Simulation summary

Co2CuTi in P3m1
functional: PBEsol
lattice constant a: 2.540 Å
lattice constant c: 8.485 Å
density: 8.031 g/cm³
mean distance to the nearest neighbour: 2.462 Å

Gd2NiPtO6 in P21/c
functional: PBE+U
lattice constant a: 5.390 Å
lattice constant b: 5.777 Å
lattice constant c: 9.425 Å
β of the conventional cell: 124.8 °

In4TeSe2S in P3m1, P3m1 order with 25% unlike pairs
functional: PBE+D3(BJ)
lattice constant a: 4.071 Å
lattice constant c: 16.77 Å
density: 5.360 g/cm³
mean distance to the nearest neighbour: 2.680 Å

BaO4VZn in I4mm, under 10 GPa
functional: LDA
lattice constant a: 3.697 Å
lattice constant c: 12.61 Å
density: 6.122 g/cm³
mean distance to the nearest neighbour: 1.984 Å
shortest distance from Zn to its first shell of neighbours: 2.268 Å
longest distance from Zn to its first shell of neighbours: 2.268 Å

Ge2SbScTe5 in P3m1, under 6 GPa
functional: rev-vdW-DF2
lattice constant a: 4.063 Å
lattice constant c: 16.50 Å
density: 6.689 g/cm³
mean distance to the nearest neighbour: 2.857 Å
shortest distance from Te to its first shell of neighbours: 2.822 Å
longest distance from Te to its first shell of neighbours: 3.159 Å

indium monoselenide in I4/mcm
functional: PBEsol
lattice constant a: 7.931 Å
lattice constant c: 6.731 Å
density: 6.081 g/cm³
mean distance to the nearest neighbour: 2.807 Å
experiment: InSe (phase not stated): density 5.55 g/cm³

Sb2S3 in R-3m, +0.5% biaxial strain in the (0001) plane
functional: PBE+D3(BJ)
lattice constant a: 3.898 Å
lattice constant c: 27.04 Å
density: 4.756 g/cm³
mean distance to the nearest neighbour: 2.709 Å
shortest distance from Sb to its first shell of neighbours: 2.668 Å
longest distance from Sb to its first shell of neighbours: 2.872 Å
experiment: unstrained Sb2S3 (stibnite, Pnma): density 4.6276 g/cm³ (X-ray)

ordered Sb2S0.5SeTe1.5 in Cm, (001) biaxial strain, ε = -1%
functional: PBE+D3(BJ)
lattice constant a: 19.20 Å
lattice constant b: 4.081 Å
lattice constant c: 7.192 Å
density: 6.291 g/cm³
mean distance to the nearest neighbour: 2.899 Å
shortest distance from Se to its first shell of neighbours: 2.798 Å